DFT results

Q: What does r2SCAN+D3 give for a-Ga$_{0.07}$Si$_{0.18}$Te$_{0.188}$Se$_{0.562}$ (remark: a learned potential made the glass)?
A: The formation energy is -0.283 eV/atom.

Q: What does DFT (r2SCAN) give for a-Si$_{0.32}$La$_{0.28}$Al$_{0.24}$Mg$_{0.16}$O$_{1.58}$ (remark: a learned potential made the glass)?
A: The formation energy is -3.228 eV/atom.

Task: estimate the r2SCAN+D3 result for a-Ge$_{0.34}$Te$_{0.561}$Se$_{0.099}$ (remark: a learned potential made the glass).
Answer: formation energy 0.023 eV/atom

Q: What does DFT (r2SCAN) give for amorphous Al48Si39Y13 oxide (remark: a learned potential made the glass)?
A: The formation energy is -3.126 eV/atom.

Q: What does r2SCAN+D3 give for a-Ge$_{0.32}$Se$_{0.68}$ (remark: a learned potential made the glass)?
A: The formation energy is -0.175 eV/atom.

Q: What does r2SCAN+D3 give for a-Ge$_{0.1}$Sb$_{0.22}$Se$_{0.68}$ (remark: a learned potential made the glass)?
A: The formation energy is -0.145 eV/atom.

Task: estimate the DFT (r2SCAN) result for a-Si$_{0.58}$Mg$_{0.37}$Ti$_{0.05}$O$_{1.63}$ (remark: a learned potential made the glass).
Answer: formation energy -2.920 eV/atom

Q: What does DFT (r2SCAN) give for a-SiYO$_x$N$_y$ (Si:Y = 58:42, O:N = 63:37) (remark: a learned potential made the glass)?
A: The formation energy is -2.566 eV/atom.

Task: estimate the DFT (r2SCAN) result for a-SiMgYTiO$_x$N$_y$ (Si:Mg:Y:Ti = 36:34:22:8, O:N = 69:31) (remark: a learned potential made the glass).
Answer: formation energy -2.537 eV/atom

Task: estimate the r2SCAN+D3 result for a-Ga$_{0.12}$Ge$_{0.22}$Si$_{0.08}$Se$_{0.383}$S$_{0.197}$ (remark: a learned potential made the glass).
Answer: formation energy -0.382 eV/atom

Task: estimate the DFT (r2SCAN) result for amorphous Si54Y37Ti9 oxynitride with 17% N (remark: a learned potential made the glass).
Answer: formation energy -2.924 eV/atom

Q: What does r2SCAN+D3 give for a-Ge$_{0.12}$Sb$_{0.07}$Te$_{0.81}$ (remark: a learned potential made the glass)?
A: The formation energy is 0.062 eV/atom.